Simulation summary

CoAgCu2 (space group Pmm2, #25), uniaxial strain ε = -1.6% along [001] | DFT-PBEsol | longest Co bond length in the first coordination shell: 2.628 Å
Fe3CoNi8 (space group Pmmm, #47), -3.6% (001) biaxial strain | DFT-PBEsol | longest Co bond length in the first coordination shell: 2.474 Å | perpendicular strain ε⊥ along the (001) normal: 4.043 %
MnCoNi2 (space group Pmmm), +1.5% uniaxial strain along [010] | DFT-PBE | longest Co bond length in the first coordination shell: 2.540 Å | average lateral strain: -0.595 %
Cu2CoSnS4 (space group Fmm2, #42), uniaxial strain ε = +3% along [010] | DFT-PBEsol | longest Co bond length in the first coordination shell: 2.214 Å | average lateral strain: -1.042 %
TiVCo2Si2 (space group Pmc21), +1.2% uniaxial strain along [001] | DFT-PBE | longest Co bond length in the first coordination shell: 2.839 Å | average lateral strain: -0.333 %
Ti2TaCo3 (space group Cm, #8), uniaxial strain ε = -2.4% along [001] | DFT-r2SCAN | longest Co bond length in the first coordination shell: 2.918 Å | average lateral strain: 1.053 %
RhCo2Ni (space group Pmm2, #25), uniaxial strain ε = -1.2% along [010] | DFT-PBE | longest Co bond length in the first coordination shell: 2.654 Å | average lateral strain: 0.328 %
SrCo2O3 (space group Cmmm, #65), +0.8% (010) biaxial strain | DFT-PBE | longest Co bond length in the first coordination shell: 1.935 Å | perpendicular strain ε⊥ along the (010) normal: -0.507 %
VCoSi (space group Pnma, #62), +0.5% (001) biaxial strain | DFT-PBE | longest Co bond length in the first coordination shell: 2.286 Å | perpendicular strain ε⊥ along the (001) normal: -0.373 %
Mn3Fe9Co4 (space group Pmmm, #47), uniaxial strain ε = +1.5% along [001] | DFT-PBE | longest Co bond length in the first coordination shell: 2.464 Å | average lateral strain: -0.541 %
TiCoCu2 (space group Pmmm, #47), uniaxial strain ε = -0.75% along [100] | DFT-PBE | longest Co bond length in the first coordination shell: 2.638 Å | average lateral strain: 0.228 %
FeCoNi2 (space group Pmm2, #25), +0.8% (010) biaxial strain | DFT-PBEsol | longest Co bond length in the first coordination shell: 2.488 Å | perpendicular strain ε⊥ along the (010) normal: -0.887 %
FeCoB2 (space group Pmn21), +0.75% biaxial strain in the (010) plane | DFT-PBEsol | longest Co bond length in the first coordination shell: 2.110 Å | perpendicular strain ε⊥ along the (010) normal: -0.908 %
Fe3Co2 (space group C2/m, #12), +2% (010) biaxial strain | DFT-PBE | longest Co bond length in the first coordination shell: 2.493 Å | perpendicular strain ε⊥ along the (010) normal: -1.941 %
Ti2CoNiSi2 (space group Amm2, #38), +1.5% (010) biaxial strain | DFT-PBEsol | longest Co bond length in the first coordination shell: 2.926 Å | perpendicular strain ε⊥ along the (010) normal: -1.175 %
CoSb2 (space group Pnnm), +2% uniaxial strain along [010] | DFT-PBEsol | longest Co bond length in the first coordination shell: 2.546 Å | average lateral strain: -0.348 %
Co7Cu3 (space group Amm2) | DFT-PBEsol | longest Co bond length in the first coordination shell: 2.560 Å
CoNiI4 (space group C2/m, #12), +2% (100) biaxial strain | rev-vdW-DF2 | longest Co bond length in the first coordination shell: 2.698 Å | perpendicular strain ε⊥ along the (100) normal: -1.111 %
CoPbH3 (space group Cmcm), at 3 GPa | rVV10 | longest Co bond length in the first coordination shell: 1.641 Å | ΔV/V: -6.755 %
Ir2CoNi5Si8 (space group Pm, #6), uniaxial strain ε = +1% along [010] | DFT-PBE | longest Co bond length in the first coordination shell: 2.860 Å | average lateral strain: -0.400 %
Sc3CoC4 (space group Immm) | DFT-PBEsol | longest Co bond length in the first coordination shell: 2.031 Å
Pd2PtCo3O6 (space group C2/m, #12), +0.75% (010) biaxial strain | DFT-PBEsol | longest Co bond length in the first coordination shell: 1.904 Å | perpendicular strain ε⊥ along the (010) normal: -0.656 %
Mn3Co3Sn2 (space group Amm2, #38), -1% (001) biaxial strain | DFT-PBE | longest Co bond length in the first coordination shell: 2.959 Å | perpendicular strain ε⊥ along the (001) normal: 0.879 %
Co2Ni2SiGe (space group Pm), +0.75% uniaxial strain along [001] | DFT-PBEsol | longest Co bond length in the first coordination shell: 2.782 Å | average lateral strain: -0.254 %